Calculated properties

According to PET-OMat-S (machine-learned potential), tetragonal BaSrTi2O6 [#123] (-0.75% biaxial strain in the (100) plane) has a strain energy of 1.447 meV per atom and a mean biaxial stress (tension positive) of -2.474 GPa.
According to PBE+D3(BJ), hexagonal AlTaSe4 [#187] has a cell parameter a of 3.465 Å, a unit cell dimension c of 24.00 Å, a ρ_calc of 6.970 g/cm^3, a mean nearest-neighbour (NN) spacing of 2.574 Å, a minimum first-shell distance around Ta of 2.602 Å and a longest Ta–X distance (X = first-shell neighbor) of 2.608 Å.
According to vdW-DF-cx, rhombohedral BiSbI6 [#146] (remark: doubtful) has a hole conductivity effective mass (directional harmonic mean) of 1.521 m_0.
At the rigid-ion Morse (force field) level, cubic Ba4ZrSn3O12 [#229] shows a volume per atom of 14.2 A^3/atom.